K4AlTaCl12 (R-3m), +2.4% biaxial strain in the (10-10) plane, other dimensions held by HSE06@PBE => calculated VBM–CBM gap 2.96 eV
Al1 In1 N3 Sc1 (C2/m), -3.6% biaxial strain in the (100) plane by LDA => maximum distance from N to its first-shell neighbors 2.497 angstrom, strain perpendicular to the (100) plane 3.406 %
rutile NbO2 (P42/mnm) by PBEsol => unit-cell parameter a 4.921 angstrom, unit-cell parameter c 2.886 angstrom, ρ_calc 5.935 g/cc, mean nearest-neighbour (NN) spacing 2.012 angstrom; vs observed: a = 4.846, c = 3.031 Å (rutile, high-temperature form), density 5.9 g/cm³ (rutile type)
Co1 Ni1 Si4 (R-3m), -1% biaxial strain in the (0001) plane by SCAN => density of states within about 0.2 eV of the Fermi energy 0.166 states/eV per atom
Au1 Bi4 Cu1 Sn4 (C2), +1.6% biaxial strain in the (001) plane by PBE+D3(BJ) => density of states within about 0.2 eV of the Fermi energy 0.533 states/eV per atom
Al2 B4 N3 P3 (Cm) by PBEsol => density of states within about 0.4 eV of the Fermi energy 0.092 states/eV per atom
Ge2 La1 Nb1 O6 (Amm2) by SevenNet-0+D3(BJ) (machine-learned potential) (remark: without LO-TO splitting) => highest phonon wavenumber at q = 0 (without LO–TO splitting) 789 cm^-1
Hf1 O3 Sr1 (P4/mbm), -4.5% biaxial strain in the (110) plane, other dimensions held by PBEsol (remark: doubtful) => E_strained − E_unstrained 85.69 meV atom⁻¹